First-principles data

Mn3Pd6Pb (space group P4/mmm) | r²SCAN | magnetic moment 0.02 μB per atom
CaTaSiO4N (space group C2/c, No. 15) | HSE | calculated least direct gap 2.97 eV
BiAl2SbO6 (space group P4/m, No. 83) | r²SCAN | magnetic moment 0.00 μB per atom
ordered NiGe0.25Si1.75 (space group P-43m, No. 215) | r²SCAN | volume 13.3 Å³ per atom
In31Bi29O (space group P1, No. 1), (001) face | RPBE | adsorption energy of H by RPBE -0.49 eV | adsorption energy of OH by RPBE -0.10 eV | adsorption energy of H less that of OH by RPBE -0.39 eV
CuZnS2 (space group I-42d, No. 122) | r²SCAN | bulk modulus 83 GPa
Ir31Cu (space group Pm-3m), no spin | r²SCAN | formation energy 0.01 eV per atom
KPd2GaSe4 (space group P4/nmm, No. 129) | HSE | formation energy -0.72 eV per atom
Ca7GeTe8F48 (space group R3m, No. 160) | r2SCAN0 | calculated band gap 6.74 eV
TaMnSi (space group Pnma, No. 62) | r²SCAN | density 10.53 g/cm³ | energy above competing phases -79 meV/atom | cohesive energy 5.86 eV/atom | states at Fermi level 0.25 per eV per atom
AlAsSe3 (space group C2/m) | r2SCAN+D4 | bulk modulus 19 GPa
C40 tantalum disilicide (space group P6422, No. 181), (11-20) face | r²SCAN | work function 4.29 eV; vs experiment: TaSi2 (P6222): work function 4.71 eV (298 K)
TaNiGa (space group Imma, No. 74) | r²SCAN | volume 13.7 Å³ per atom
Y2HfTa2Ge4 (space group P41, No. 76) | r²SCAN | shear modulus 85 GPa | Young's modulus 210 GPa
Pb8Cr7OsO32 (space group P1, No. 1) | r²SCAN | bulk modulus 49 GPa
NaCo3O6 (space group Cmcm, No. 63) | r²SCAN (remark: the magnetic order is undecided) | largest atomic moment 0.90 μB | magnetisation 0.00 T | size of the spin polarisation at Fermi level 0.00 % | lead of parallel spins over the best other order -15 meV per magnetic atom